Simulation summary

| Compound | Symmetry | Method | Mean distance from the Ir site to its 6 nearest neighbours [Å] |
|---|---|---|---|
| IrBi₂ | #14 | DFT (PBEsol) | 2.731 |